At the DFT (PBEsol) level, the (111) surface plane of antifluorite dirhodium phosphide (film 9.5 angstroms in thickness) shows a near-Fermi-level density of states (DOS, window half-width ≈ 0.2 eV) of 0.431 states/eV per atom.
At the optB88-vdW level, the (100) surface plane of tetragonal Si₂CGe (space group P4̄m2) (film 8.7 angstroms in thickness) shows a near-Fermi-level density of states (DOS, window half-width ≈ 0.2 eV) of 0.203 states/eV per atom.